First-principles data

According to r2SCAN+rVV10 shifted to the HSE06 gap, Zn(O2)Cl2 (space group P-1) has an onset of direct absorption at 1 per μm of 5.02 eV, a calculated onset above band gap of 0.09 eV, an onset of direct absorption at 10 per μm of 5.13 eV, a direct absorption at 589 nm of 0.00 per μm and an efficiency of an ideal solar cell 0.5 μm thick by direct absorption of 0.0 %.
At the r2SCAN shifted to the HSE06 gap level, K2SrCu(NO2)6 (space group Fmmm) shows an onset of direct absorption at 1 per μm of 2.86 eV, a calculated onset above band gap of 0.02 eV, an onset of direct absorption at 10 per μm of 4.26 eV, a direct absorption at 589 nm of 0.00 per μm and an efficiency of an ideal solar cell 0.5 μm thick by direct absorption of 3.8 %.